HI* → H* + I* on CO-precovered Rh(111) (9.9 CO/nm²), 1.01 nm² cell / harmonic transition-state theory on optB88-vdW//rev-vdW-DF2 (remark: the same calculation in rev-vdW-DF2 missed its lab check on clean surfaces' barriers) / log10 k_b (s⁻¹ per site, unit coverages) at 300 °C -0.1